* a-InGaZnO4 cooled at a rate of 3 × 10¹² K/s, O atom (bonded to 2 In and 2 Ga at 1.85 to 2.45 Å), defect-free, quenched sample 1: r2SCAN with semicore states (remark: such values missed their lab check; a learned potential made the glass) electric quadrupole coupling constant C_Q of the O-17 nucleus 3.49 MHz
* amorphous In-Ga oxide (In:Ga = 3:1), O atom (bonded to 4 In; 3.12 Å from the defect) at interstitial H (charge +1; as a hydroxyl; nearest metals Ga at 2.3 Å, In at 2.6 Å, In at 2.8 Å, In at 3.0 Å and In at 3.0 Å): HSE06 on r2SCAN geometries (remark: such values missed their lab check; a learned potential made the glass) electric quadrupole coupling constant C_Q of the O-17 nucleus 3.51 MHz
* amorphous oxide with a metal composition of In:Ga:Zn = 4:2:3, O atom (bonded to 1 In and 2 Ga at 1.84 to 2.20 Å), defect-free, quenched sample 3: r2SCAN with semicore states (remark: such values missed their lab check; a learned potential made the glass) electric quadrupole coupling constant C_Q of the O-17 nucleus 4.98 MHz
* amorphous In-Ga-Zn oxide (In:Ga:Zn = 5:1:6), O atom (bonded to 2 In and 1 Ga; 3.94 Å from the defect) at an O vacancy holding one H (charge -1; as H on metal; the missing O was bonded to 2 In and 2 Zn; nearest metals Zn at 1.8 Å, In at 2.0 Å, Zn at 2.3 Å, In at 2.7 Å and In at 3.7 Å): LAK on r2SCAN geometries (remark: such values missed their lab check; a learned potential made the glass; it may ionize in a larger cell; metals trap two of the electrons, and in HSE06 such forms are almost never as stable as charge +1) electric quadrupole coupling constant C_Q of the O-17 nucleus 3.05 MHz